Simulation summary

Task: estimate the r²SCAN result for ZrTiMo2Si4 in Pmm2, no. 25.
Answer: length of lattice vector a 3.045 Å, b 7.848 Å and lattice parameter c 5.283 Å